LDA gives the perovskite compound GdScO3 ((111) film at -2% biaxial strain, space group P21/c, pseudocubic axes a ≤ b ≤ c, single domain at 0 K and fixed strain) (remark: not checked against measurements) a minimum eigenvalue of the total (electronic + ionic) dielectric tensor of 20.5, an intermediate principal static dielectric constant of 25.0 and a largest principal static dielectric constant of 25.3. LDA predicts that the 8-formula-unit BaZrO3 perovskite supercell with 1 Ge substituted for Zr (stress-free, space group C2/m, pseudocubic axes a ≤ b ≤ c, single domain at 0 K and fixed strain) (remark: the same calculation in r2SCAN+rVV10 missed its lab check; its symmetry isn't settled) has a minimum eigenvalue of the total (electronic + ionic) dielectric tensor of 43.0, an intermediate principal static dielectric constant of 46.9 and a largest principal static dielectric constant of 47.6. PBEsol predicts that the 8-formula-unit SrHfO3 perovskite supercell with 1 C substituted for Hf (stress-free, space group P1, pseudocubic axes a ≤ b ≤ c, single domain at 0 K and fixed strain) (remark: the same calculation in r2SCAN+rVV10 missed its lab check) has a minimum eigenvalue of the total (electronic + ionic) dielectric tensor of 23.0, an intermediate principal static dielectric constant of 23.4 and a largest principal static dielectric constant of 29.2. PBEsol predicts that a perovskite CaTiO3 supercell of 8 formula units with 1 Ti replaced by Zn and another 2 by Nb (lowest arrangement found, stress-free, space group P1, pseudocubic axes a ≤ b ≤ c, single domain at 0 K and fixed strain) (remark: the same calculation in r2SCAN+rVV10 missed its lab check; the cell is polar, so this may be a frozen ferroelectric's response; r2SCAN+rVV10 overestimates undoped CaTiO3's permittivity) has a minimum eigenvalue of the total (electronic + ionic) dielectric tensor of 117, an intermediate principal static dielectric constant of 161 and a largest principal static dielectric constant of 237.